First-principles data

one Ta atom on free-standing monolayer 1H-MoSe2 with O in place of one Se of the upper face was studied in rev-vdW-DF2 on r2SCAN+rVV10 geometries (remark: not checked against measurements; the atom pulls one of the sheet's from its place; a trap on the path costs more to leave; leaving the opening costs more), where its penetration barrier from above, relative to the landing site equals 0.79 eV and its through-sheet diffusion barrier from below, starting at the landing site equals 1.77 eV.
Within r2SCAN+rVV10, one Cl atom on free-standing monolayer h-BN with a divacancy (remark: r2SCAN+rVV10 missed the one such barrier measured; bonds of the sheet break open; only between two bound sites, not for getting free; leaving the opening costs more) is found to have an E_a for sheet penetration from the landing site of 0.80 eV.
Within r2SCAN+rVV10 on rev-vdW-DF2 geometries, single Ga atom on S-deficient freestanding monolayer 1H-TaS2, one S atom removed from the top surface (remark: not checked against measurements; noisy, as this method makes the sheet falsely magnetic) is found to have a penetration barrier from above, relative to the landing site of 3.30 eV and a through-sheet diffusion barrier from below, starting at the landing site of 3.55 eV.
Within RPBE on r2SCAN+rVV10 geometries, one lead atom on an unsupported, defect-free monolayer of 1T-TiS2 (remark: not checked against measurements) is found to have a barrier to cross the sheet from its landing position of 4.61 eV.